Calculated properties

## Ni(NO)* on Ni(111)
rev-vdW-DF2 results
remark: a ligand is bound by another atom than usual
shortest bond from adsorbate Ni to surface Ni: 2.32 Å
shortest interfacial N–Ni bond, adsorbate N to surface Ni: 1.84 Å
Ni–O bond length in the adsorbate: 1.91 Å
N–O bond length in the adsorbate: 1.29 Å

## Ir(CH2CHCHCH2)Cp adsorbed on Ir(211)
RPBE//rev-vdW-DF2 results
remark: the same calculation in rev-vdW-DF2 missed its lab check on binding energies
free energy of adsorption with harmonic vibrational contributions at 200 °C and 10 Pa: -0.42 eV
free energy of adsorption with harmonic vibrational contributions at 300 °C and 10 Pa: -0.12 eV
free energy of adsorption with harmonic vibrational contributions at 400 °C and 10 Pa: 0.19 eV

## tetraboron carbide in Cm, monoclinic, H<sub>i</sub> center
DD-RSH-CAM results
nearest-neighbor H-B distance (charge state +1): 1.24 Å
nearest-neighbor H-B distance (charge state -1): 1.15 Å

## Li/Sc co-doped rocksalt ZnO with 25% Li and 25% Sc on the cation sites, stress-free, one quasi-random Zn24Li12Sc12O48 cell
HSE06 on r²SCAN+rVV10 geometries results
remark: the same calculation in r2SCAN+rVV10 missed its lab check
total energy relative to the wurtzite structure: -58.9 meV per formula unit

## indium monoantimonide-I, Ru<sub>i</sub> center, with the pure elements as reservoirs
HSE06 results
remark: an unsure finite-size correction; a lower state may be missing; the guest may have taken a host atom's site; a hybrid suits this metal reservoir poorly; not checked against measurements
energy of defect formation with the Fermi level at the gap centre: 2.34 eV
q minimizing the formation energy E<sub>f</sub>(q) at E<sub>F</sub> = E<sub>g</sub>/2 above the VBM: 1 e
formation energy at the VBM for charge state +1: 2.16 eV
formation energy at the VBM for charge state 0: 2.39 eV

## S substitution for Si at the (131) TB of C54 TiSi<sub>2</sub>, one solute atom per 0.73 nm², with a the shortest axis and c the longest
RPBE results
remark: not checked against measurements
segregation energy at the most stable site, relative to a substitutional site in bulk TiSi<sub>2</sub> (negative = favorable segregation): -0.27 eV

## zincblende indium monophosphide, Nb<sub>In</sub> center, neutral, 2 unpaired electrons
PBEsol results
remark: from a small supercell, whose images affect the defect strongly
Nb–P distance to the 4 nearest P neighbors: 2.44 Å
Nb–P stretching force constant for the 4 nearest P neighbors: 7.9 eV/Å²

## (0001) surface of β-Si<sub>3</sub>N<sub>4</sub> terminated by NH<sub>2</sub> (6.0 nm⁻²) and NH (6.0 nm⁻²), etch step (*N)2(*NH)SiCl + HF(g) → (*N)2SiClF···*NH2 (HF adding across the Si-N back bond (to *NH)), 1.50 nm² cell
HSE06-D3(BJ)//r²SCAN+rVV10 with a CCSD(T) cluster correction results
remark: r2SCAN+rVV10 missed its lab check on barriers
activation energy E<sub>a</sub> with respect to the adsorbed reactant state: 1.76 eV
TS energy relative to isolated reactants: 1.07 eV
E<sub>a</sub>,rev: 0.69 eV

## am-InGaZnO<sub>4</sub>, O atom (bonded to 2 In and 1 Zn; 2.93 Å from the defect) at an O vacancy (charge +2; the missing O was bonded to 1 Ga and 3 Zn; nearest metals Zn at 2.1 Å, Zn at 2.6 Å, Zn at 2.7 Å, Ga at 2.9 Å and In at 3.5 Å)
r²SCAN results
remark: such values missed their lab check; a learned potential made the glass
¹⁷O quadrupole coupling C_Q (eQV_zz/h): 6.59 MHz
η (EFG): 0.13

## a-SiO<sub>2</sub> (4.1 Si-CH<sub>3</sub>/nm²), C atom (in a molecule with no bond to the surface; bonded to 2 H, C and Si) of intact adsorbed Si(nPr)(OMe)3, coverage 0.69 per nm²
PBEsol ΔSCF on r²SCAN+rVV10 geometries results
remark: not checked against measurements; one small patch, and a learned potential made the glass
core-level C 1s binding-energy shift (relative to C bonded to 2 H, C and Si in gaseous Si(nPr)(OMe)3): -0.78 eV

## hydrogenated amorphous silicon nitride (a-SiN:H, 20 at.% H, Si<sub>44</sub>N<sub>62</sub>H<sub>26</sub> supercell), reaction Si-N + H2O → Si-OH + H-N of one molecule with one Si-N bond, at one 1.79 Å bond picked for a low transition state and for a low product, with the attacked Si bonded to 1 H and 3 N, and the leaving N to 1 H and 2 Si at angles of 109° and 136° to the bond
transition-state theory on r²SCAN+rVV10 results
remark: not checked against measurements; the glass is a bond-switching model; may be several orders of magnitude too high; includes a lasting rearrangement of the glass; no tunnelling or back reaction
log₁₀ of the pseudo-first-order rate constant per bond in s⁻¹, in equilibrium with gas at 1 bar and 25 °C: 2.5

## the gas-phase dissociative ionization e⁻ + CHCl2Br → CCl2Br⁺ + H + 2 e⁻
PBE0-D3(BJ)//ωB97X-D3(BJ) results
thermochemical reaction threshold ΔE(0 K): 11.73 eV